The point defect Bi(As) in PtBaAs₂O₈ (C2/m, #12) (1 in 6) was studied in HSE06, where its lattice constant a equals 8.304 Å, its lattice constant b equals 5.478 Å, its lattice constant c equals 7.918 Å, its mean distance from the doped site to its 4 nearest neighbours equals 1.986 Å and its change in volume per atom equals 2.250 %.